Within PBE+D3(BJ), neutral antisite Te on the Se sublattice (Te_Se) (site 4 of 4) in Mo₄S₃Se₄Te [Cm] (24-atom cell) is found to have an average nearest-neighbor outward relaxation at the defect site of 0.043 Å and a maximum change in position of a host atom of 0.054 Å.
Within GGA-PBEsol, a Sb-on-Hf substitution (Sb_Hf) in Hf₂Sn₂S₇Te [Cm] (1 in 4) is found to have a substitution energy E_sub of 3.8 eV.
Within GGA-PBEsol, hexagonal LaCl3 [P63/m] is found to have an average electronic part of the relative permittivity of 3.923, a n_∞ (orientational average) of 1.981 and a signed birefringence (n_ε − n_ω) of 0.090. As measured, it has an electronic permittivity of 3.71 (hexagonal, single crystal, along c, IR reststrahlen reflection fit) and a refractive index of 1.9 (hexagonal).
A N-on-P substitution (N_P) (site 1 of 3) in Al₂PAs [P3m1] (1 in 12) was studied in GGA-PBEsol, where its lattice constant a equals 3.907 Å, its c-axis lattice parameter equals 19.12 Å, its mean dopant-site bond length (CN = 4) equals 2.042 Å and its relative change in volume per atom equals -2.574 %.
Within SCC-DFTB+LJ (tight binding), a neutral vacancy (Vac_C) in rhombohedral graphite (carbon) [R-3m] (32-atom cell, from the pure elements) (remark: doubtful: it includes the strain energy of another functional's geometry) is found to have an E_f of 8.3 eV. Measurements on C (graphite, P63/mmc) find a vacancy formation energy of 7 eV (experimental estimate).
Within r²SCAN, the (11-20) surface of GaAlBAs3 [P3m1] (7.7 Å film) is found to have an electron affinity χ of 4.3 eV.
Within GGA-PBEsol, Na3LiH8N4 [C2] is found to have a static dielectric constant of 7.
A nanosheet of In₂SeS [P6₃mc] (1 layer) was studied in r2SCAN+D3(BJ) (remark: doubtful: it includes the strain energy of another functional's geometry), where its formation enthalpy equals -0.7 eV/atom.